Simulation summary

Compound & System & Method & Ga–As(leaving group) Wiberg bond index & IAO partial charge of the central Ga [e] & Intrinsic atomic orbital (IAO) charge of the departing arsenic [e] & new-bond Ga–Br Wiberg index \\
\hline
the fifth intermediate in the aqueous oxidation of the Ga-As bond of GaCl2(H2O)-AsH2 (a cluster model of GaAs) by Br2 & 3 further explicit waters, etchant at 1 mol/L, multistep oxidation; at this point: with the bond whole and a new group other than water on the metal after the oxidant has split & ωB97M-V/SMD//B3LYP-D4 & 0.69 & 0.62 & 0.89 & 0.89 \\